Q: What does LAK + Landauer transport give for the N-doped Σ3 (111)[1-10] coherent twin grain boundary of fcc Rh (interstitial impurity, 1.33 impurity atoms per nm²) (remark: the same calculation in r2SCAN missed its lab check on pure metals' clean boundaries; the solute hardly binds there; the solute's site lies off the boundary plane; may not be converged)?
A: The change in specific resistance relative to the clean grain boundary is 0.0446 fΩ m², the AR is 0.112 fΩ m², the mean electron reflection probability is 20.0 % and the area-normalised Landauer conductance, G/A is 1.791 ×10¹⁵ S/m².

Q: What does r²SCAN + Landauer transport give for H_i at the asymmetric 70° GB (10 -6 -4 1)/(8 -6 -2 -9), hcp Ru (position 14 in the MLIP stability order of 112 sites (most stable = 1), coverage of 0.99 solute atoms per nm²) (remark: this method missed its lab check on pure metals' clean boundaries)?
A: The change in specific resistance relative to the clean grain boundary is 0.010 fΩ m², the AR is 0.769 fΩ m², the 1 − T̄ for electrons incident from the (10 -6 -4 1) grain (T̄ = mean transmission probability) is 51.9 %, the 1 − T̄ for electrons incident from the (8 -6 -2 -9) grain (T̄ = mean transmission probability) is 57.7 % and the area-normalised Landauer conductance, G/A is 0.7128 ×10¹⁵ S/m².

Q: What does PBEsol + Landauer transport give for N at the Σ5 (310)[001] symmetric tilt boundary in body-centred cubic Mo (interstitial impurity, 1.27 impurity atoms per nm²) (remark: the same calculation in r2SCAN missed its lab check on pure metals' clean boundaries; may not be converged)?
A: The change in specific resistance relative to the clean grain boundary is 0.13 fΩ m², the AR is 0.767 fΩ m², the mean electron reflection probability is 49.2 % and the area-normalised Landauer conductance, G/A is 0.6423 ×10¹⁵ S/m².

Q: What does PBEsol + Landauer transport give for Mg at the [1-10]-tilt Σ11 (113) symmetric grain boundary in fcc Cu (sitting substitutionally on Cu positions, solute excess counted as 3.14 solute atoms per nm²) (remark: the same calculation in r2SCAN missed its lab check on pure metals' clean boundaries; may not be converged)?
A: The change in specific resistance relative to the clean grain boundary is 0.0284 fΩ m², the AR is 0.0935 fΩ m², the mean electron reflection probability is 9.61 % and the area-normalised Landauer conductance, G/A is 1.028 ×10¹⁵ S/m².

Q: What does LAK + Landauer transport give for Cl at the Σ9 (221)[1-10] symmetric tilt boundary in face-centred cubic Ir (sitting substitutionally on Ir positions, solute excess counted as 4.51 solute atoms per nm²) (remark: the same calculation in r2SCAN missed its lab check on pure metals' clean boundaries; the solute changed the boundary's structure; may not be converged)?
A: The change in specific resistance relative to the clean grain boundary is 0.154 fΩ m², the AR is 0.829 fΩ m², the mean electron reflection probability is 61.5 % and the area-normalised Landauer conductance, G/A is 0.7417 ×10¹⁵ S/m².

Task: estimate the PBEsol + Landauer transport result for Al occupying Ru sites at an asymmetric grain boundary in CsCl-type RuAl (Σ = 27, misorientation 35.4°, boundary planes (1 -4 1) and (-11 -4 5)) (1.77 antisite defects per nm², lowest-energy structure found) (remark: the same calculation in r2SCAN missed its lab check on pure metals' clean boundaries; includes any change in the boundary's own structure).
Answer: change in specific resistance relative to the clean grain boundary -0.047 fΩ m²

Task: estimate the r²SCAN + Landauer transport result for Al occupying Ni sites at an asymmetric grain boundary in CsCl-type NiAl (Σ = 27, misorientation 35.4°, boundary planes (1 -4 1) and (-11 -4 5)) (1.92 antisite defects per nm², lowest-energy structure found) (remark: this method missed its lab check on pure metals' clean boundaries; includes any change in the boundary's own structure).
Answer: change in specific resistance relative to the clean grain boundary -0.018 fΩ m²